Simulation summary

LuCoGaO4 (space group Cm, no. 8) by r²SCAN -> minimum first-shell distance around Co 1.983 Å, maximum distance from Co to its first-shell neighbors 2.316 Å
ScTaCoSi2 (space group C2/m, no. 12) by r²SCAN -> minimum first-shell distance around Co 2.217 Å, maximum distance from Co to its first-shell neighbors 2.301 Å
Co3PdTe8 (space group C2/m, no. 12) by r²SCAN -> minimum first-shell distance around Co 2.539 Å, maximum distance from Co to its first-shell neighbors 2.575 Å
CoCu11 (space group C2/m) by r²SCAN -> minimum first-shell distance around Co 2.530 Å, maximum distance from Co to its first-shell neighbors 2.538 Å
Co2Ru4Ni6Cu3 (space group C2/m, no. 12) by GGA-PBEsol -> minimum first-shell distance around Co 2.491 Å, maximum distance from Co to its first-shell neighbors 2.576 Å
Ru4Rh3Co (space group Pm, no. 6) by GGA-PBEsol -> minimum first-shell distance around Co 2.569 Å, maximum distance from Co to its first-shell neighbors 2.702 Å
Co2Se3 (space group P2_1/m, no. 11) by r²SCAN -> minimum first-shell distance around Co 2.325 Å, maximum distance from Co to its first-shell neighbors 2.790 Å
CoNiCu4Al4 (space group Cm, no. 8) by r²SCAN -> minimum first-shell distance around Co 2.408 Å, maximum distance from Co to its first-shell neighbors 2.721 Å